Computed values

Q: What does HSE06 on r²SCAN geometries give for an O atom (bonded to 3 In and 1 Ga; 2.72 Å from the defect) at an O vacancy holding two H (charge +2; as one H on metal and a hydroxyl; the missing O was bonded to 2 In and 1 Ga; nearest metals In at 2.0 Å, In at 2.1 Å, Ga at 2.8 Å, Ga at 3.0 Å and Ga at 3.4 Å) in amorphous 3:2:1 indium-gallium-zinc oxide (remark: such values missed their lab check; a learned potential made the glass; the sign means little, as η is near 1)?
A: The oxygen-17 quadrupolar coupling C_Q is 1.28 MHz.

Q: What does r²SCAN with semicore states give for an O atom (bonded to 1 In and 2 Ga at 1.85 to 2.16 Å) in amorphous 2:3:1 indium-gallium-zinc oxide (pristine, quenched model 7) (remark: such values missed their lab check; a learned potential made the glass)?
A: The oxygen-17 quadrupolar coupling C_Q is 5.43 MHz.